DFT results

With transition-state theory on optB88-vdW//r2SCAN+rVV10, we obtain for the reaction HfCp(NMe2)3 → Hf(C5H5)(NMe2)2* + NMe2* (HfCp(NMe2)3 = (cyclopentadienyl)tris(dimethylamido)hafnium) at a full inhibitor layer of octylphosphonic acid (bound by OctPO3H2 → PC8H18O3* + ½ H2; 5.7 per nm²) on bare Ru(0001) (1.57 nm² cell, gas at 10 Pa) (remark: not checked against measurements; a surface atom is drawn up, over an unknown barrier; from a constrained structure, not a true saddle; the final products' energy is unknown; with estimated vibrations) a log10 of the net rate per site in s⁻¹, ignoring competing reactions (150 °C) of -118.4, a log10 of the net rate per site in s⁻¹, ignoring competing reactions (250 °C) of -97.1 and a log10 of the net rate per site in s⁻¹, ignoring competing reactions (350 °C) of -82.6.
Calculations on the reaction O-H* + RuCp2 → O-Ru(C5H5)* + CpH (RuCp2 = bis(cyclopentadienyl)ruthenium) on hydroxylated α-cristobalite SiO2(101) (4.9 single silanols/nm²) (1.63 nm² supercell, gas pressure 10 Pa) with transition-state theory on r2SCAN+rVV10 (remark: this method missed its lab check on sticking probabilities; the product can fall back, so it assumes a further step that takes 1 s) yield a log10 of the net rate per site in s⁻¹, ignoring competing reactions (150 °C) of -18.8, a log10 of the net rate per site in s⁻¹, ignoring competing reactions (250 °C) of -16.1, a log10 of the net rate per site in s⁻¹, ignoring competing reactions (350 °C) of -12.7 and a log10 of the net rate per site in s⁻¹, ignoring competing reactions (450 °C) of -10.2.
With transition-state theory on rev-vdW-DF2//r2SCAN+rVV10, we obtain for the reaction O-H* + HfCl4 → O-HfCl3* + HCl at a full inhibitor layer of ethanol (bound by EtOH + OH* → C2H5O* + H2O; 3.4 per nm²), less one molecule per cell, on amorphous MoO3 with 4.1 OH per nm² (a model of molybdenum's native oxide) (1.46 nm² cell, gas at 10 Pa) (remark: not checked against measurements; from a constrained structure, not a true saddle; one patch of a glass that a learned potential made; the products lie above the transition state; with estimated vibrations) a log10 of the net rate per site in s⁻¹, ignoring competing reactions (150 °C) of 0.2, a log10 of the net rate per site in s⁻¹, ignoring competing reactions (250 °C) of 2.4 and a log10 of the net rate per site in s⁻¹, ignoring competing reactions (350 °C) of 2.4.
Calculations on the reaction C6H6N* + H2O → aniline + OH* at a full inhibitor layer of aniline (bound by aniline + OH* → C6H6N* + H2O; 4.2 per nm²) on amorphous HfO2 with 6.7 OH/nm² (1.19 nm² supercell, gas pressure 10 Pa) with transition-state theory on r2SCAN+rVV10 (remark: this method missed its lab check on layers' densities and losses; a higher saddle may lie on the way; one patch of a glass that a learned potential made; the loss may only thin the layer) yield a log10 of the net rate per site in s⁻¹, ignoring competing reactions (150 °C) of 3.8, a log10 of the net rate per site in s⁻¹, ignoring competing reactions (250 °C) of 3.4, a log10 of the net rate per site in s⁻¹, ignoring competing reactions (350 °C) of 3.0 and a log10 of the net rate per site in s⁻¹, ignoring competing reactions (450 °C) of 2.7.
Calculations on the reaction Hf(NMe2)4 → C8H23HfN4* + H* (by C-H scission; Hf(NMe2)4 = tetrakis(dimethylamido)hafnium) at a full inhibitor layer of butyltrihydroxysilane (bound by Si(nBu)(OH)3 → SiC4H11O3* + ½ H2; 5.4 per nm²), less one molecule per cell, on clean W(110) (1.48 nm² supercell, gas pressure 10 Pa) with transition-state theory on rev-vdW-DF2//r2SCAN+rVV10 (remark: not checked against measurements; from a constrained structure, not a true saddle; the final products' energy is unknown; the reference layer relaxed to a lower form; with estimated vibrations) yield a log10 of the net rate per site in s⁻¹, ignoring competing reactions (150 °C) of -63.0, a log10 of the net rate per site in s⁻¹, ignoring competing reactions (250 °C) of -52.3 and a log10 of the net rate per site in s⁻¹, ignoring competing reactions (350 °C) of -44.9.
Calculations on the reaction Mo(CO)2(NO)* + H2 → MoH(CO)2(NO)* + H* (with that H on an atom that held the fragment) on Cu2O(100) with 5.6 bridging OH per nm² (a model of copper's native oxide), carrying the product of O-H* + Mo(MeCp)(CO)2(NO) → O-Mo(CO)2(NO)* + MeCpH (1.43 nm² supercell, gas pressure 10 Pa) with transition-state theory on HSE06-D3(BJ)//r2SCAN+rVV10 (remark: not checked against measurements; the product can fall back, so it assumes a further step that takes 1 s) yield a log10 of the net rate per site in s⁻¹, ignoring competing reactions (150 °C) of -8.1, a log10 of the net rate per site in s⁻¹, ignoring competing reactions (250 °C) of -8.5, a log10 of the net rate per site in s⁻¹, ignoring competing reactions (350 °C) of -8.8 and a log10 of the net rate per site in s⁻¹, ignoring competing reactions (450 °C) of -9.0.
With transition-state theory on rev-vdW-DF2//r2SCAN+rVV10, we obtain for the reaction [C6H5N]H* + Mo(MeCp)(CO)2(NO) → [C6H5N]Mo(CO)2(NO)* + MeCpH (Mo(MeCp)(CO)2(NO) = dicarbonyl(methylcyclopentadienyl)(nitrosyl)molybdenum) at a full inhibitor layer of aniline (bound by aniline → C6H6N* + ½ H2; 2.6 per nm²) on clean Mo(110) (1.54 nm² supercell, gas pressure 10 Pa) (remark: not checked against measurements; an upper limit; from a constrained structure, not a true saddle; the final products' energy is unknown; the true top may be higher; with estimated vibrations) a log10 of the net rate per site in s⁻¹, ignoring competing reactions (150 °C) of -29.1, a log10 of the net rate per site in s⁻¹, ignoring competing reactions (250 °C) of -24.4 and a log10 of the net rate per site in s⁻¹, ignoring competing reactions (350 °C) of -21.1.
With transition-state theory on r2SCAN+rVV10, we obtain for the reaction [C4H9S]* + AlH3(NMe3) → [C4H9S]AlH3* + NMe3 (AlH3(NMe3) = trihydrido(trimethylamine)aluminium) at a full inhibitor layer of butanethiol (bound by BuSH → C4H9S* + ½ H2; 6.1 per nm²) on clean Cu(111) (1.48 nm² supercell, gas pressure 10 Pa) (remark: not checked against measurements; a higher saddle may lie on the way; with estimated vibrations) a log10 of the net rate per site in s⁻¹, ignoring competing reactions (150 °C) of -26.8, a log10 of the net rate per site in s⁻¹, ignoring competing reactions (250 °C) of -21.6 and a log10 of the net rate per site in s⁻¹, ignoring competing reactions (350 °C) of -18.1.
With transition-state theory on optB88-vdW//r2SCAN+rVV10, we obtain for the reaction Mo(cht)(CO)3 → Mo(cht)(CO)2* + CO* (and then CO leaves to the gas; Mo(cht)(CO)3 = tricarbonyl(cycloheptatriene)molybdenum) at a full inhibitor layer of ethanol (bound by EtOH → C2H5O* + ½ H2; 6.7 per nm²) on bare TiN(100) surface (1.78 nm² supercell, gas pressure 10 Pa) (remark: not checked against measurements; a higher saddle may lie on the way; from a constrained structure, not a true saddle; its electronic state is in doubt; with estimated vibrations) a log10 of the net rate per site in s⁻¹, ignoring competing reactions (150 °C) of -24.1, a log10 of the net rate per site in s⁻¹, ignoring competing reactions (250 °C) of -20.1 and a log10 of the net rate per site in s⁻¹, ignoring competing reactions (350 °C) of -17.4.
Calculations on the reaction [C6H5N]H* + InCp → [C6H5N]In* + CpH (InCp = (cyclopentadienyl)indium) at a full inhibitor layer of aniline (bound by aniline + OH* → C6H6N* + H2O; 4.5 per nm²) on amorphous Al2O3 with 7.2 OH/nm² (1.11 nm² supercell, gas pressure 10 Pa) with transition-state theory on optB88-vdW//r2SCAN+rVV10 (remark: not checked against measurements; from a constrained structure, not a true saddle; one patch of a glass that a learned potential made; the final products' energy is unknown; the slab has a lower form; with estimated vibrations) yield a log10 of the net rate per site in s⁻¹, ignoring competing reactions (150 °C) of -40.2, a log10 of the net rate per site in s⁻¹, ignoring competing reactions (250 °C) of -32.5 and a log10 of the net rate per site in s⁻¹, ignoring competing reactions (350 °C) of -27.2.
With transition-state theory on HSE06-D3(BJ)//r2SCAN+rVV10, we obtain for the reaction Si-H* + Ru(tmm)(CO)3 → Si-Ru(CO)3(tmm·H)* (Ru(tmm)(CO)3 = tricarbonyl(trimethylenemethane)ruthenium) on H/Si(110) (1 H on each first-layer Si) (1.25 nm² supercell, gas pressure 10 Pa) (remark: r2SCAN+rVV10 missed its lab check on sticking probabilities; from a constrained structure, not a true saddle; the product can fall back, so it assumes a further step that takes 1 s; with estimated vibrations) a log10 of the net rate per site in s⁻¹, ignoring competing reactions (150 °C) of -14.3, a log10 of the net rate per site in s⁻¹, ignoring competing reactions (250 °C) of -13.6, a log10 of the net rate per site in s⁻¹, ignoring competing reactions (350 °C) of -13.4 and a log10 of the net rate per site in s⁻¹, ignoring competing reactions (450 °C) of -13.3.
Calculations on the reaction Ru(tmm)(CO)3 → C7H5O3Ru* + H* (by C-H scission, and then H2O leaves to the gas; Ru(tmm)(CO)3 = tricarbonyl(trimethylenemethane)ruthenium) at a full inhibitor layer of butylphosphonic acid (bound by BuPO3H2 → PC4H10O3* + H*; 2.8 per nm²) on (0001) surface of wurtzite CoO bearing 5.7 bridging OH groups per square nanometre, representing cobalt native oxide (1.40 nm² supercell, gas pressure 10 Pa) with transition-state theory on optB88-vdW//r2SCAN+rVV10 (remark: not checked against measurements; from a constrained structure, not a true saddle; the highest top is that of the by-product's leaving; this method nearly closes the oxide's gap; with estimated vibrations) yield a log10 of the net rate per site in s⁻¹, ignoring competing reactions (150 °C) of -25.9, a log10 of the net rate per site in s⁻¹, ignoring competing reactions (250 °C) of -21.1 and a log10 of the net rate per site in s⁻¹, ignoring competing reactions (350 °C) of -17.8.
With transition-state theory on r2SCAN+rVV10, we obtain for the reaction Hf(NMe2)4 → C8H23HfN4* + H* (by C-H scission; Hf(NMe2)4 = tetrakis(dimethylamido)hafnium) at a full inhibitor layer of butanethiol (bound by BuSH → C4H9S* + H*; 3.6 per nm²) on clean CoSi2(111) terminated by a Si-Co-Si trilayer (1.10 nm² supercell, gas pressure 10 Pa) (remark: not checked against measurements; a product has no bond to the surface, and might desorb; assumes that the H is carried off; from a constrained structure, not a true saddle; with estimated vibrations) a log10 of the net rate per site in s⁻¹, ignoring competing reactions (150 °C) of -24.2, a log10 of the net rate per site in s⁻¹, ignoring competing reactions (250 °C) of -21.2 and a log10 of the net rate per site in s⁻¹, ignoring competing reactions (350 °C) of -19.2.
Calculations on the reaction N-H* + Hf(NMe2)4 → N-Hf(NMe2)3* + HNMe2 (Hf(NMe2)4 = tetrakis(dimethylamido)hafnium) on β-Si3N4(0001) with 6.0 Si-H and 6.0 NH per nm² (1.50 nm² cell, gas at 10 Pa) with transition-state theory on optB88-vdW//r2SCAN+rVV10 (remark: r2SCAN+rVV10 missed its lab check on sticking probabilities) yield a log10 of the net rate per site in s⁻¹, ignoring competing reactions (150 °C) of -9.9, a log10 of the net rate per site in s⁻¹, ignoring competing reactions (250 °C) of -9.4, a log10 of the net rate per site in s⁻¹, ignoring competing reactions (350 °C) of -9.0 and a log10 of the net rate per site in s⁻¹, ignoring competing reactions (450 °C) of -8.7.
With transition-state theory on optB88-vdW//r2SCAN+rVV10, we obtain for the reaction [C5H4N]* + Hf(NMe2)4 → NMe2* + [C5H4N]Hf(NMe2)3* (Hf(NMe2)4 = tetrakis(dimethylamido)hafnium) at a full inhibitor layer of pyridine (bound by pyridine → C5H4N* + ½ H2; 4.2 per nm²) on clean Pt(111) (1.67 nm² supercell, gas pressure 10 Pa) (remark: not checked against measurements; from a constrained structure, not a true saddle; the final products' energy is unknown; with estimated vibrations) a log10 of the net rate per site in s⁻¹, ignoring competing reactions (150 °C) of -41.3, a log10 of the net rate per site in s⁻¹, ignoring competing reactions (250 °C) of -34.8 and a log10 of the net rate per site in s⁻¹, ignoring competing reactions (350 °C) of -30.4.